Simulation summary

crystal  symmetry  system  functional  remark  result
Y2Zr2BiSb  Cmcm  -  DFT (r2SCAN)  -  density of electronic states g(E) within roughly 0.4 eV on either side of the Fermi level 0.903 states/eV per atom
zirconium tantalum gallium carbide (ZrTaGaC)  P6_3mc, #186  -  TASK  -  density of electronic states g(E) within roughly 0.4 eV on either side of the Fermi level 0.282 states/eV per atom
tantalum niobium nitride (Ta3Nb5N8)  P-6m2, #187  P-6m2 chemical order, 19% hetero-pairs  DFT (PBEsol)  -  density of electronic states g(E) within roughly 0.4 eV on either side of the Fermi level 0.130 states/eV per atom; energy relative to the P3m1 ordering -0.565 meV per atom
scandium silver oxide (ScAg2O4)  I4_1/a, #88  (001)-plane biaxial strain: +2%  mBEEF  doubtful: the average over energy may be far from the value at the Fermi level itself, and can even change the other way  density of electronic states g(E) within roughly 0.4 eV on either side of the Fermi level 0.517 states/eV per atom
FeGaIn intermetallic  Pmmm, #47  in the ferromagnetic phase  DFT (PBEsol)  -  density of electronic states g(E) within roughly 0.4 eV on either side of the Fermi level 0.770 states/eV per atom; DOS spin polarization near EF -16.67 %; maximum site-projected spin moment 0.342 μB
TiCo2CuAlGa  Pmm2  Pmm2 order with 0% unlike pairs  mBEEF  -  density of electronic states g(E) within roughly 0.4 eV on either side of the Fermi level 0.565 states/eV per atom
hafnium titanium tantalum silicide (HfTiTa2Si8)  P2, #3  +2.25% [001]/[010] shear strain  LAK  -  density of electronic states g(E) within roughly 0.4 eV on either side of the Fermi level 0.245 states/eV per atom
Mn6Zn7 intermetallic  R-3m, #166  -  TASK  not the ground state  density of electronic states g(E) within roughly 0.4 eV on either side of the Fermi level 0.436 states/eV per atom; DOS spin polarization near EF -52.37 %; maximum site-projected spin moment 4.244 μB